Calculated properties

| formula | symmetry | functional | result |
|---|---|---|---|
| monoclinic Ba-Ca-Au compound Ba3Ca2Au4 | C2/m, monoclinic | r2SCAN meta-GGA | elastic modulus c11 25.0 GPa; elastic modulus c12 20.9 GPa; elastic modulus c13 17.1 GPa; elastic modulus c22 42.2 GPa; elastic modulus c23 25.7 GPa; elastic modulus c33 44.9 GPa |
| tetragonal lanthanum rhodium selenide La5RhSe4 | I4/mmm, tetragonal | r²SCAN+rVV10 | elastic modulus c11 104 GPa; elastic modulus c12 69.2 GPa; elastic modulus c13 34.9 GPa; elastic modulus c33 165 GPa; elastic modulus c44 25.0 GPa; elastic modulus c66 68.3 GPa |